DFT results

alpha-KNO3, temperature: 300, bands: hse06, carriers: holes, doping: 19 by phonons at Γ and the response to a field (r²SCAN+rVV10) => static dielectric constant εs (AMSET input) 4.0, effective polar optical phonon energy 28 meV
BaSrZnP2 in Cmc21 by phonons at Γ and the response to a field (r²SCAN+rVV10) => static dielectric constant εs (AMSET input) 17.3, effective polar optical phonon energy 30 meV
monoclinic Be2Sn2As3P in No. 5 by phonons at Γ and the response to a field (r²SCAN+rVV10) => static dielectric constant εs (AMSET input) 12.9, effective polar optical phonon energy 31 meV
imiterite (Ag2HgS2) by phonons at Γ and the response to a field (r²SCAN+rVV10) => static dielectric constant εs (AMSET input) 16.8, effective polar optical phonon energy 13 meV
Cd5SeS4 in I-4, temperature: 600, bands: hse06, carriers: holes, doping: 19 by phonons at Γ and the response to a field (r²SCAN+rVV10) => static dielectric constant εs (AMSET input) 9.1, effective polar optical phonon energy 34 meV
orthorhombic Cd3TeS2 in No. 43 by phonons at Γ and the response to a field (r²SCAN+rVV10) => static dielectric constant εs (AMSET input) 9.8, effective polar optical phonon energy 30 meV
tetradymite-type Sb2Te2S in R-3m, temperature: 600, bands: hse06, carriers: electrons, doping: 19 by phonons at Γ and the response to a field (r²SCAN) => static dielectric constant εs (AMSET input) 106.0, effective polar optical phonon energy 23 meV
rhombohedral CdAlAsSe in No. 160, temperature: 300, bands: hse06, carriers: electrons, doping: 19 by phonons at Γ and the response to a field (r²SCAN+rVV10) => static dielectric constant εs (AMSET input) 10.2, effective polar optical phonon energy 30 meV
tetragonal Hg4BeIn2Te8 in No. 119 by phonons at Γ and the response to a field (r²SCAN+rVV10) => static dielectric constant εs (AMSET input) 18.9, effective polar optical phonon energy 9 meV
CdGaSbTe in Pca21, temperature: 600, bands: hse06, carriers: holes, doping: 19 by phonons at Γ and the response to a field (r²SCAN+rVV10) => static dielectric constant εs (AMSET input) 12.6, effective polar optical phonon energy 22 meV
RuTeSe in P213 by phonons at Γ and the response to a field (r²SCAN) => static dielectric constant εs (AMSET input) 21.9, effective polar optical phonon energy 32 meV
rhombohedral LaGaSe2 in No. 166, temperature: 300, bands: hse06, carriers: electrons, doping: 19 by phonons at Γ and the response to a field (r²SCAN+rVV10) => static dielectric constant εs (AMSET input) 29.6, effective polar optical phonon energy 19 meV
cubic Ga8As7P in No. 216 by phonons at Γ and the response to a field (r²SCAN) => static dielectric constant εs (AMSET input) 13.2, effective polar optical phonon energy 37 meV
monoclinic InGa7N8 in No. 8 by phonons at Γ and the response to a field (r²SCAN) => static dielectric constant εs (AMSET input) 10.4, effective polar optical phonon energy 87 meV
SrLa2Te4 in I-42d by phonons at Γ and the response to a field (r²SCAN+rVV10) => static dielectric constant εs (AMSET input) 19.2, effective polar optical phonon energy 19 meV
rhombohedral SrBi2Te4 in No. 166 by phonons at Γ and the response to a field (r²SCAN+rVV10) => static dielectric constant εs (AMSET input) 35.9, effective polar optical phonon energy 15 meV
Cu2BeSiTe4 in I-4, temperature: 600, bands: hse06, carriers: holes, doping: 19 by phonons at Γ and the response to a field (r²SCAN+rVV10) => static dielectric constant εs (AMSET input) 11.5, effective polar optical phonon energy 38 meV
trigonal MgHgSeS in No. 156, temperature: 900, bands: hse06, carriers: electrons, doping: 19 by phonons at Γ and the response to a field (r²SCAN+rVV10) => static dielectric constant εs (AMSET input) 12.0, effective polar optical phonon energy 22 meV
tetragonal BiGa2S4 in No. 126 by phonons at Γ and the response to a field (r²SCAN+rVV10) => static dielectric constant εs (AMSET input) 14.3, effective polar optical phonon energy 29 meV
tetragonal Cu2ZnSnS4 in No. 82 by phonons at Γ and the response to a field (r²SCAN) => static dielectric constant εs (AMSET input) 11.8, effective polar optical phonon energy 36 meV
trigonal Mg2ZnO3 in No. 164, temperature: 300, bands: hse06, carriers: electrons, doping: 19 by phonons at Γ and the response to a field (r²SCAN) => static dielectric constant εs (AMSET input) 13.5, effective polar optical phonon energy 72 meV
Y3GaS6 in Cmc21 by phonons at Γ and the response to a field (r²SCAN) => static dielectric constant εs (AMSET input) 12.8, effective polar optical phonon energy 38 meV
NaBiTe2 in R-3m by phonons at Γ and the response to a field (r²SCAN+rVV10) => static dielectric constant εs (AMSET input) 42.0, effective polar optical phonon energy 18 meV
orthorhombic Mg2CdZn2Se5 in No. 44 by phonons at Γ and the response to a field (r²SCAN) => static dielectric constant εs (AMSET input) 8.4, effective polar optical phonon energy 31 meV
LaAsP4 in P21/m by phonons at Γ and the response to a field (r²SCAN) => static dielectric constant εs (AMSET input) 14.1, effective polar optical phonon energy 22 meV
AgZn2AlSe4 in I-42m by phonons at Γ and the response to a field (r²SCAN+rVV10) => static dielectric constant εs (AMSET input) 9.0, effective polar optical phonon energy 31 meV
tetragonal MgHgCd2S4 in No. 121 by phonons at Γ and the response to a field (r²SCAN+rVV10) => static dielectric constant εs (AMSET input) 10.0, effective polar optical phonon energy 28 meV
monoclinic Ag2Ga2TeSe3 in No. 5 by phonons at Γ and the response to a field (r²SCAN) => static dielectric constant εs (AMSET input) 11.1, effective polar optical phonon energy 24 meV
spinel CdSc2Se4 by phonons at Γ and the response to a field (r²SCAN+rVV10) => static dielectric constant εs (AMSET input) 15.5, effective polar optical phonon energy 31 meV
orthorhombic MgZnS2 in No. 33, temperature: 900, bands: hse06, carriers: holes, doping: 19 by phonons at Γ and the response to a field (r²SCAN+rVV10) => static dielectric constant εs (AMSET input) 7.3, effective polar optical phonon energy 47 meV
rhombohedral Ca4PdO6 in No. 167 by phonons at Γ and the response to a field (r²SCAN) => static dielectric constant εs (AMSET input) 15.8, effective polar optical phonon energy 54 meV
tetragonal Cu2GaAlTe4 in No. 82, temperature: 900, bands: hse06, carriers: electrons, doping: 19 by phonons at Γ and the response to a field (r²SCAN) => static dielectric constant εs (AMSET input) 11.8, effective polar optical phonon energy 28 meV